First-principles data

1. a-InGaZnO4 model prepared by cooling at 3 K/ps, Ga atom (bonded to 4 O; 2.80 Å from the defect) at interstitial H (charge -1; as a hydroxyl; nearest metals Zn at 2.3 Å, Ga at 2.3 Å, In at 2.5 Å, Ga at 2.8 Å and In at 2.8 Å): LAK on r2SCAN geometries (remark: such values missed their lab check; a learned potential made the glass; it may ionize in a larger cell; metals trap two of the electrons, and in HSE06 such forms are almost never as stable as charge +1) quadrupole coupling C_Q of ⁷¹Ga 25.1 MHz
2. amorphous Ga2O3, Ga atom (bonded to 4 O; 3.70 Å from the defect) at an O vacancy (charge 0; the missing O was bonded to 3 Ga; nearest metals Ga at 1.7 Å, Ga at 1.9 Å, Ga at 3.1 Å, Ga at 3.2 Å and Ga at 3.7 Å): DFT (r2SCAN) (remark: such values missed their lab check; a learned potential made the glass; includes a lasting rearrangement of the glass; the sign means little, as η is near 1) quadrupole coupling C_Q of ⁷¹Ga 17.7 MHz, field-gradient asymmetry η 0.92